{"compound": "product complex of the gas-phase oxygen transfer RhCl(CO) + N2O → RhOCl(CO) + N2", "system": "triplet", "method": "ωB97X-D3(BJ)", "net spin population on the first reactant's atoms": 0.97}